| formula | case | theory | result |
|---|---|---|---|
| [Ga(C₁₀H₁₃N₂O₈)(H₂O)] (solvent: water) | octahedral, singlet, ligand bound by 2 amine N and 3 carboxyl O, protonated at carboxyl O; ligand, in any protonation state: ethylenediaminetetraacetate | ωB97M-V/SMD//B3LYP-D4 with no outer waters | HOMO energy -10.131 eV; LUMO energy (may be a diffuse state) 0.708 eV; continuum solvation energy -237.4 kJ/mol; dipole moment 17.71 D |
| [Co(C₆H₈N₃O₂)(H₂O)₃]+ (solvent: water) | octahedral, quartet, ligand bound by 1 amine N, 1 carboxyl O and 1 ring N, protonated at ring N; ligand, in any protonation state: L-histidinate | ωB97M-V/SMD//B3LYP-D4 with no outer waters | HOMO energy -8.943 eV; LUMO energy (may be a diffuse state) 0.577 eV; continuum solvation energy -373.4 kJ/mol; dipole moment (about the center of mass) 15.88 D |
| [Pb(C₃H₄N₂)₂(H₂O)₄]²⁺ complex in water | distorted pentagonal pyramidal, singlet, ligand bound by 2 ring N, protonated at ring N ×2; ligand, in any protonation state: pyrazole | ωB97M-V/SMD//B3LYP-D4 with no outer waters | HOMO energy -9.629 eV; LUMO energy (may be a diffuse state) 0.494 eV; continuum solvation energy -766.7 kJ/mol; dipole moment (about the center of mass) 7.11 D |
| [Ta(C₂H₂O₃)(OH)₄]- in aqueous media | distorted octahedral, singlet, ligand bound by 1 alcohol O and 1 carboxyl O; ligand, in any protonation state: glycolate | ωB97M-V/SMD//B3LYP-D4 with no outer waters | HOMO energy -9.874 eV; LUMO energy (may be a diffuse state) 0.845 eV; continuum solvation energy -288.2 kJ/mol; dipole moment (about the center of mass) 7.41 D |
| [Co(C₂H₃O₂)(OH)(H₂O)₄]+ (solvent: water) | octahedral, singlet, ligand bound by 1 carboxyl O; ligand, in any protonation state: acetate | ωB97M-V/SMD//B3LYP-D4 with no outer waters | HOMO energy -10.484 eV; LUMO energy (may be a diffuse state) -0.290 eV; continuum solvation energy -330.8 kJ/mol; dipole moment (about the center of mass) 8.55 D |
| [V(C₅H₇O₂)(H₂O)₄]²⁺ complex in water | octahedral, triplet, ligand bound by 2 carbonyl O; ligand, in any protonation state: acetylacetonate | ωB97M-V/SMD//B3LYP-D4 with no outer waters | HOMO energy -9.481 eV; LUMO energy (may be a diffuse state) -0.734 eV; continuum solvation energy -834.4 kJ/mol; dipole moment (about the center of mass) 6.62 D |
| [TaO(C₂H₄NO₂)(OH)₃]- in aqueous media | distorted octahedral, singlet, ligand bound by 1 O on N and 1 carbonyl O, protonated at amide N; ligand, in any protonation state: acetohydroxamate | ωB97M-V/SMD//B3LYP-D4 with no outer waters | HOMO energy -8.934 eV; LUMO energy (may be a diffuse state) 0.905 eV; continuum solvation energy -362.7 kJ/mol; dipole moment (about the center of mass) 15.25 D |